First-principles data

formula  space group  theory  remark  excess enthalpy over a mechanical mixture of R3̄m CuAlO₂ and R3̄m CuInO₂ [meV per atom]
monoclinic copper aluminum indium oxide (Cu₃AlIn₂O₆)  C2/m, No. 12  revPBE+D3  doubtful: it includes the strain energy of another functional's geometry  30.97